Formula, System, Theory, Remark, Result
a free-standing (100) film of 8 cation layers cut from tetragonal (P42/nmc) ZrO2, "indexed on a 3.6 × 3.6 × 5.2 Å cell, with 3 × (O added as a peroxide) on each face per 37 Å² cell", one-shot HSE06 on r2SCAN+rVV10 orbitals and geometries, not checked against measurements; it may have no barrier to the lower form; only metastable; the k-mesh can miss a band edge, "electron affinity (from the bulk band edge, face with the higher vacuum level) 3.87 eV; electron affinity (from the bulk band edge, face with the lower vacuum level) 3.48 eV"
"free-standing Hf0.5Zr0.5O2 slab (parent phase: monoclinic P21/c, orientation: (-101), cation layers: 8)", "alternating Hf and Zr planes, 1 NH3 adsorbed per 35 Å² cell on each surface", one-shot HSE06 on r2SCAN+rVV10 orbitals and geometries, not checked against measurements; sensitive to the arrangement of H; the k-mesh can miss a band edge, "electron affinity (from the bulk band edge, mean of both faces) 0.91 eV"
"freestanding HfO2 membrane with (010) faces and 6 cation layers, derived from the polar oIII polymorph (Pca2_1)", "polar axis ∥ c, double-sided NH3 adsorption at 1 per 26 Å² per face", one-shot HSE06 on r2SCAN+rVV10 orbitals and geometries, not checked against measurements; sensitive to the arrangement of H; the k-mesh can miss a band edge, "electron affinity (from the bulk band edge, mean of both faces) 0.20 eV"
a free-standing (101) film of 6 cation layers cut from anatase (I41/amd) TiO2, "2×1 cell, bare, doped with 1 La for Ti and 1 interstitial H per 39 Å² cell, dopants in the second cation layer", one-shot HSE06 on r2SCAN+rVV10 orbitals and geometries, not checked against measurements; one-shot gaps come out too wide in this compound; the k-mesh can miss a band edge, electron affinity (face near the dopants) 3.99 eV; electron affinity (far face) 4.18 eV; computed band gap (counting any surface states) 4.12 eV